According to RPBE + harmonic transition-state theory on rescaled r2SCAN geometries and vibrations, an added hydrogen atom in amorphous Cu60Zr40 (mean over cells, no tunneling) (remark: the same calculation in r2SCAN missed its lab check on diffusion barriers; for H in metallic glasses such barriers are mostly above the measured ones; a learned potential made the glass; may be off by several orders of magnitude) has a log10 of the diffusivity in m²/s (25 °C) of -18.3, a log10 of the diffusivity in m²/s (100 °C) of -15.9 and a log10 of the diffusivity in m²/s (400 °C) of -11.6. According to r2SCAN, a Zn atom (bonded to 4 O; 2.55 Å from the defect) (the higher in shift of 2 such) at interstitial H (charge -1; as a hydroxyl; nearest metals Zn at 2.6 Å, Zn at 2.6 Å, In at 2.6 Å, In at 2.8 Å and In at 2.8 Å) in amorphous In-Ga-Zn oxide (In:Ga:Zn = 2:1:3) (remark: not checked against measurements; a learned potential made the glass; it may ionize in a larger cell; metals trap two of the electrons, and in HSE06 such forms are almost never as stable as charge +1; includes a lasting rearrangement of the glass; without the cell's charged background, about 0.2 eV higher per unit of positive charge; with the core hole its sign may differ) has an initial-state Zn 1s binding-energy shift (relative to its element's mean in the defect-free film) of 0.43 eV and an initial-state Zn 1s binding-energy shift (relative to the same atom without the defect) of 0.29 eV. At the one-shot HSE06 on r2SCAN+rVV10 orbitals and geometries level, an isolated slab with 6 metal-atom layers built from bulk P21/c Hf0.5Zr0.5O2 in the (-111) orientation (Hf and Zr in alternate planes, bare, doped with 2 Ga for Hf and 1 O vacancy per 44 Å² cell, dopants in the outermost cation layer) (remark: not checked against measurements) shows a solution energy (taking up β-Ga2O3 and giving off monoclinic HfO2) of 0.474 eV per Ga. At the PBEsol level, ZrO2 (space group Pca21, orthorhombic) (polar orthorhombic structure, axes b < c < a, in tension along [001], other stresses relaxed) (remark: not checked against measurements; the functionals may not fail in the same way) shows an engineering tensile strain at the peak stress of 8.3 %. According to rev-vdW-DF2, an ordered monolayer of the phosphonic acid C18H39O3P (R-PO(OH)2 → RPO3H* + ½ H2, R = octadecyl) on clean Ir(111) single-crystal surface (4.49 molecules per nm², 2 per cell) (remark: this kind of calculation missed its lab check; a proton has passed between the heads, so the equation gives their average form) has a monolayer thickness (from the uncoated surface's top atom to the molecules', not counting H) of 21.9 Å. According to ωB97X-D3(BJ), the reactant-side complex (gas-phase protolysis, Ta(OH)F4 + H2O → Ta(OH)2F3 + HF) (singlet) has a H-F distance (bond that the reaction forms) of 2.50 Å and a H-F Mayer bond order (bond that the reaction forms) of 0.00. According to HSE06, a pair made of a P atom occupying a Si lattice site and a Cl atom occupying a C lattice site in 4H-SiC (in its lowest form at each charge) (remark: a charge isn't stable at this strain; not checked against measurements) has a change in formation energy at +2% biaxial strain in the (001) plane (charge +1, Fermi level at the valence band top) of -393 meV. According to r2SCAN, Sc on Mg's site next to Sc on Mg's site in MgO (space group Fm-3m) (in its lowest form at each charge) (remark: the pair may not be bound; not checked against measurements) has a relaxation volume (charge +2, Fermi level at the valence band top) of 10.9 Å³, a relaxation volume (charge +2, Fermi level at the conduction band bottom) of 30.5 Å³, a slope of the formation energy with tensile biaxial strain in the (001) plane (charge +2, Fermi level at the valence band top, minimum over orientations) of -159 meV/%, a slope of the formation energy with tensile biaxial strain in the (001) plane (charge +2, Fermi level at the valence band top, maximum over orientations) of -157 meV/%, a slope of the formation energy with tensile strain under uniaxial stress along [110] (charge +2, Fermi level at the valence band top, minimum over orientations) of -79 meV/% and a slope of the formation energy with tensile strain under uniaxial stress along [110] (charge +2, Fermi level at the valence band top, maximum over orientations) of -73 meV/%. At the harmonic transition-state theory on r2SCAN+rVV10//rev-vdW-DF2 level, the elementary step Al(CH3)3* → Al(CH3)2* + CH3* on the Rh(211) surface precovered by acetylacetonate (1.7 per nm²) (1.78 nm² cell, acac: acetylacetonate) (remark: the same calculation in rev-vdW-DF2 missed its lab check on clean surfaces' barriers; any barrier to entering the layer is left out; only an estimate, as no saddle converged; the slab's lower magnetic state isn't used; may be too fast, as any rise to the separated fragments isn't counted) shows a log10 of the reaction probability per collision from the gas (300 °C, if the layer doesn't block it) of 0.0. According to DD-r2SCAN + one-dimensional multiphonon theory with HSE06 coupling, Bi on Si's site next to Bi on Si's site in diamond cubic Si (space group Fd-3m) (net spin 1 μB at charge +1 and 0 μB at charge 0) (remark: one charge is never the lowest (negative U); it has rearranged away from the named sites; the pair isn't bound at some charges; one vibration describes it poorly; from an extrapolated curve; near or past the s-wave limit, so it only shows fast capture; such values missed their lab check badly, and real capture can be far faster) has a direct multiphonon capture cross-section at 300 K (electron capture at charge +1) of 4.2e-12 cm². At the r2SCAN on r2SCAN+rVV10 geometries level, intact adsorbed MoF6 on fluorinated monoclinic HfO2(001) with 7.6 × 10¹⁴ bridging F atoms/cm² (coverage 0.95 per nm²) (remark: one of several forms of this termination; the surface is metastable, as it has a lower form; partly dissociated, with a bond stretched by over 18%; at best metastable, as a reacted form is lower) shows a shift of the vacuum level by the adsorbate (relative to the adsorbate-free surface) of 0.17 eV. According to BEEF-vdW on rescaled rev-vdW-DF2 geometries, subsurface O_i at the Si-terminated C49-TiSi2(021) surface (axes a < c < b, the most weakly bound atom of an adsorbed layer of 9.8 O atoms/nm² (8 per cell), with the others left on the surface, most stable site 2.37 to 4.73 Å deep) (remark: the same calculation in rev-vdW-DF2 missed its lab check on pure metals; the real surface would probably be partly covered by its own adatoms; the layer reconstructs the surface, and other reconstructions may be lower; a whole plane shifted sideways, so it may depend on the slab's size) has an energy relative to O on the surface of 2.36 eV. According to r2SCAN, a Nb atom occupying an Al lattice site in Ti2AlN (space group P63/mmc, hexagonal) (remark: not checked against measurements) has a solution energy (against bulk Nb and bulk Al) of 1.13 eV. At the r2SCAN on r2SCAN+rVV10 geometries level, a C atom (bonded to 2 H, N and C; C-N 1.51 Å, C-C 1.52 Å) of intact adsorbed Hf(NEt2)4 on amorphous SiO2 with 4.1 F atoms/nm² (coverage 0.69 per nm²) (remark: one small patch, and a learned potential made the glass; the surface is metastable, as it has a lower form) shows a Bader charge of C (ground state) of 0.30 e, a Bader charge of C (with the core hole, counting its charge) of -0.77 e and an adsorbate's gain of Bader electrons with the core hole (which overstates the charge transfer) of 0.09. According to PBEsol on r2SCAN+rVV10 geometries, an unsupported (111) nanosheet comprising 6 cationic layers of orthorhombic Pca21-HfO2 (polar axis c, 1×2 cell, with 2 × (OH⁻ added on the positive face and H⁺ added on the negative face), doped with 2 Al for Hf and 1 O vacancy per 90 Å² cell, dopants in the outermost cation layer at the polarization's negative face) (remark: not checked against measurements; includes a lasting rearrangement of the host; sensitive to the arrangement of H) has a change on doping in the vacuum-level step (polarization's positive face minus polarization's negative face) of -0.10 eV. At the rev-vdW-DF2 level, a single Ag impurity on a subsurface Ni site 1.7 Å deep in ferromagnetic Ni(100) (remark: this method missed its lab check on pure metals) shows a substitution energy (Ag taken from solid Ag, Ni returned to ferromagnetic solid Ni) of 1.21 eV and a segregation energy (from the like site 5.2 Å deep, negative if this site is favored) of 0.11 eV.